* amorphous AlF₃ (a-AlF₃), reaction AlH* + F* + SiH4(g) → AlH2* + SiH3F(g) at a top Al atom (originally bonded to 5 F), 1.39 nm^2 surface supercell: ωB97M-V//r2SCAN+rVV10 (remark: not checked against measurements; a state may be metastable; one site of one small amorphous model) ligand uptake energy (negative = exothermic) 1.10 eV
* bare monoclinic HfO2(-111), reaction Hf* + Hacac(g) → Hf(acac)* + H* (on O) at a top Hf atom (originally bonded to 6 O), 1.31 nm² cell: ωB97M-V//r2SCAN+rVV10 (remark: not checked against measurements) ligand uptake energy (negative = exothermic) -3.03 eV
* fluorinated β-Ga2O3(010), with 11.6 F per nm², reaction Ga* + F* + C2H6(g) → Ga(C2H5)* + HF(g) at a top Ga atom (originally bonded to 3 F and 2 O), 1.37 nm² cell: rev-vdW-DF2//r2SCAN+rVV10 (remark: not checked against measurements; the surface is metastable, as it has a lower form) ligand uptake energy (negative = exothermic) 0.74 eV
* β-ZrF₄(100) surface, reaction Zr* + PMe3(g) → Zr(PMe3)* at a top Zr atom (originally bonded to 6 F), 1.54 nm^2 surface supercell: HSE06-D3(BJ)//r2SCAN+rVV10 (remark: not checked against measurements) ligand uptake energy (negative = exothermic) -1.72 eV
* amorphous AlOF (a-AlOF), reaction Al* + F* + CH3OH(g) → Al(OCH3)* + HF(g) at a top Al atom (originally bonded to 4 F and 2 O), surface: rebuilt, cell area: 1.39 nm²: r2SCAN+rVV10 (remark: not checked against measurements; one site of one small amorphous model) ligand uptake energy (negative = exothermic) 0.09 eV
* fluorinated rutile SnO₂(110) surface with F coverage of 9.3 nm⁻², reaction Sn* + F* + CH3OH(g) → Sn(OCH3)* + HF(g) at a top Sn atom (originally bonded to 5 O and 1 F), 1.29 nm^2 surface supercell: RPBE//r2SCAN+rVV10 (remark: not checked against measurements; a state may be metastable; its electronic state is in doubt; sensitive to the slab's thickness) ligand uptake energy (negative = exothermic) 0.46 eV
* amorphous Al2O3 with 7.2 F per nm², reaction Al(HCOO)* + F* + HCOOH(g) → Al(HCOO)2* + HF(g) at a top Al atom (originally bonded to 2 O and 2 F), 1.11 nm² cell: r2SCAN+rVV10 (remark: not checked against measurements; a state may be metastable; one patch of a glass that a learned potential made; the surface is metastable, as it has a lower form) ligand uptake energy (negative = exothermic) 0.07 eV
* SnF₄(001) surface, reaction Sn* + TMEDA(g) → Sn(TMEDA)* (TMEDA = tetramethylethylenediamine) at a top Sn atom (originally bonded to 6 F), 1.65 nm^2 surface supercell: HSE06-D3(BJ)//r2SCAN+rVV10 (remark: not checked against measurements) ligand uptake energy (negative = exothermic) -1.64 eV